Simulation summary

* Rb3Ce2ScS6 (C2/m): r2SCAN+rVV10 heat of formation -2.07 eV/atom
* VNi6Al3 (P21/m): DFT (r2SCAN) heat of formation -0.45 eV/atom
* AgZn6Ga (R-3): DFT (r2SCAN) heat of formation 0.03 eV/atom
* RhVSe4 (P-1): r2SCAN+rVV10 heat of formation -0.60 eV/atom